First-principles data

1. PdNiCu4, (110) film, about 9 Å thick, with Ag for the outermost Cu: DFT-r2SCAN (remark: doubtful) average DOS within approximately ±0.2 eV of the Fermi level 0.485 states/eV per atom
2. monoclinic CsSc₃Cu₂Te₆ [C2/m], neutral Sc(Te) (next to 3 Cu and 2 Sc), 36-atom cell, from the pure elements: DFT (LDA) (remark: doubtful: it includes the strain energy of another functional's geometry) E_f 3.4 eV
3. tetragonal YNi₂Cu₄(101) surface [I4/mmm], 11.3 Å film: MACE-MPA-0 (machine-learned potential) specific surface energy 1.5 J/m^2
4. monoclinic Al₄Ga₂PN₅ [C2]: GW (G₀W₀@PBE) calculated band gap 1.1 eV
5. tetragonal MnPdAl₂(110) surface [P4/mmm], 4.0 Å film: optB86b-vdW+SOC net magnetic moment μ 0.8 μ_B/atom
6. tetragonal Co₃Pd(100) surface [I4/mmm], 3.6 Å film: TM net magnetic moment μ 1.5 μ_B/atom
7. ZrTiCoNiGe2 [Pm]: DFT-HSE06 average DOS within approximately ±0.4 eV of the Fermi level 0.433 states/eV per atom, mixing enthalpy with respect to Pmc21 Zr₂CoNiGe₂ and Pmc21 Ti₂CoNiGe₂ 17.40 meV/atom
8. orthorhombic Nb₆Mo₅Mn [Immm]: DFT-r2SCAN average DOS within approximately ±0.4 eV of the Fermi level 0.649 states/eV per atom
9. tetragonal CaSn₂S₃(110) surface [I4/mmm], 11.4 Å film: optB88-vdW E_vac − E_VBM 4.4 eV
10. triclinic MnAs₂F₁₂ [P1̄], isolated sheet, 2 layers: HSEsol E_vac − E_VBM 10.1 eV
11. rhombohedral NiCu₄Al₂(112̄0) surface [R3m], 4.0 Å film: DFT (LDA) average DOS within approximately ±0.2 eV of the Fermi level 0.702 states/eV per atom
12. tetragonal CoPt₂(110) surface [I4/mmm], 5.7 Å film: MEAM (force field) specific surface energy 2.3 J/m^2